DFT results

When InScO₃ (P6₃/mmc, hexagonal) is calculated with GGA-PBEsol, the volume is 12.8 Å3/atom.